Calculated properties

At the HSE06 level, MgCd2PClI2 (space group Pm) shows an average electron effective mass of 0.27 m₀.
At the r2SCAN+D3(BJ)-ATM level, Al₄GeO₈ (space group C2/m) shows an average electron effective mass of 0.43 m₀.
At the HSE06 level, ordered Ba₀.₂₅Ca₀.₇₅S (space group Cmmm) (remark: doubtful) shows an average electron effective mass of 0.42 m₀.
At the rVV10 level, ordered SbScSe₀.₅S₁.₅Te (space group Cm) shows an average electron effective mass of 0.77 m₀.
According to HSE06+D3(BJ), VOCl₂Br (space group C2/m) has an average electron effective mass of 2.03 m₀.
At the MS0 level, Sr₂LuBiO₆ (space group C2/m) (remark: doubtful) shows an average electron effective mass of 0.47 m₀.
At the TASK level, silver metaborate (AgBO₂) (space group C2/m) shows an average electron effective mass of 0.77 m₀.
At the GLLB-SC level, Mg2GeSiP4 (space group I-4) (remark: doubtful) shows an average electron effective mass of 0.63 m₀.
According to PBEsol, Li2PdH4 (space group I4/mmm) has an average electron effective mass of 0.33 m₀.
At the PBEsol level, RbLiGeF6 (space group P312) shows an average electron effective mass of 0.70 m₀.
According to WC, Sr₄PbS₅ (space group I4/mmm) has an average electron effective mass of 0.21 m₀.
At the r2SCAN+SOC level, SrMg₅P₄ (space group P3̄m1) shows an average electron effective mass of 0.47 m₀.
According to r²SCAN, ordered MgSe₀.₂S₀.₄Te₀.₄ (space group Imm2) has an average electron effective mass of 0.25 m₀.
At the TASK level, ordered CsYS₁.₅Te₀.₅ (space group P3m1) shows an average electron effective mass of 0.57 m₀.
At the r2SCAN+D3(BJ) level, Ba₃Ga₂WO₉ (space group P3̄m1) (remark: doubtful) shows an average electron effective mass of 1.59 m₀.
At the HSE06 level, KGaGeSeS₃ (space group P1) shows an average electron effective mass of 0.47 m₀.
At the mTASK level, BaAlSnH (space group P3m1) shows an average electron effective mass of 0.30 m₀.
According to PBEsol, Rb₂Cs₂OBr₂ (space group I4/mmm) has an average electron effective mass of 0.39 m₀.
At the HSE06 level, BaSr₅S₂Se₄ (space group C2/m) (remark: doubtful) shows an average electron effective mass of 0.40 m₀.
According to PBEsol, Mg₂CdSnS₄ (space group R3m) has an average electron effective mass of 0.30 m₀.
According to LDA, Ca₂AlTaO₆ (space group Fm3̄m) has an average electron effective mass of 0.69 m₀.
At the TASK level, ordered Sc₀.₆In₀.₂Ga₀.₂N (space group Imm2) (remark: doubtful) shows an average electron effective mass of 0.84 m₀.
According to PBEsol, Sr6As3P (space group Cm) has an average electron effective mass of 0.43 m₀.
At the LDA level, LiAgS (space group F4̄3m) (remark: doubtful: the gap is so narrow that the bands may be inverted) shows an average electron effective mass of 0.05 m₀.